DFT results

## PtPdGe$_2$ [Pmn2$_1$]
MACE-MPA-0 (machine-learned potential) results
volume per atom: 17 Å³ per atom

## SiGe [Pnma], (001) surface, 6.8 Å film, hydrogen-capped
MACE-MPA-0 (machine-learned potential) results
surface energy γ relative to the bulk crystal and gas-phase H$_2$: 0.128 J m-2